{"formula": "sodium lithium silver fluoride (Na2LiAg2F5)", "sg": "Imm2", "xc": "PBE+D3(BJ)", "remark": "doubtful: it includes the strain energy of another functional's geometry", "mixing enthalpy with respect to Immm Na3Ag2F5 and Immm Li3Ag2F5 [meV per atom]": 7.157}
{"formula": "ordered Hf0.5Ti0.5Si2", "sg": "F222", "xc": "PET-MAD-S 1.6 (machine-learned potential)", "G_Hill [GPa]": 94.94, "Young's modulus (Voigt–Reuss–Hill average) [GPa]": 230.3}
{"formula": "intermetallic Au2CuIn", "sg": "P4/mmm", "case": "neutral indium-on-gold antisite (In(Au)), under +1% of biaxial strain in the (001) plane, 32-atom cell", "xc": "PW91", "mean density of states in a window of roughly ±0.4 eV centred on EF [states/eV per atom]": 0.295}
{"formula": "KAlF4", "sg": "I-4m2", "case": "(100) surface, 14.6 Å film", "xc": "r²SCAN+rVV10", "surface energy per unit area [J/m²]": 0.30}
{"formula": "lead tin oxide (PbSnO2)", "sg": "P2_1/m", "case": "atomically thin sheet, 1 layer", "xc": "r²SCAN", "EA [eV]": 1.94}
{"formula": "intermetallic Pd2Ni3", "sg": "C2/m", "xc": "SevenNet-l3i5 (machine-learned potential)", "E_f [eV atom⁻¹]": 0.03}
{"formula": "indium aluminum oxide (InAlO3)", "sg": "Cm", "xc": "GGA-PBEsol", "average electron effective mass [m_0]": 0.26}
{"formula": "ordered Hf0.5Ti0.5C(110) slab", "sg": "P4/mmm", "case": "4.5 Å film", "xc": "GGA-PBEsol", "surface energy per unit area [J/m²]": 1.95}